{"compound": "In14GaBi", "space_group": "P4/mmm", "method": "DFT-r2SCAN", "permittivity at 633 nm (ε1)": -39, "permittivity at 633 nm (ε2)": 20}
{"compound": "UPo3", "space_group": "P21/m", "method": "r²SCAN+rVV10", "net magnetic moment [μB per atom]": 0.00}
{"compound": "boron monoselenide (BSe)", "space_group": "Fmm2", "method": "r²SCAN+rVV10", "hole density of states mass [m_e]": 1.1, "effective density of valence states at 300 K [per cm³]": 3.1e+19, "distance to the next valence band [eV]": 0.51}
{"compound": "ordered Ba0.5Sr0.5Mg5", "space_group": "Pmmm", "method": "DFT-r2SCAN", "colour CIELAB (L*)": 89, "colour CIELAB (a*)": 1, "colour CIELAB (b*)": 1, "colour CIELAB (C*)": 1}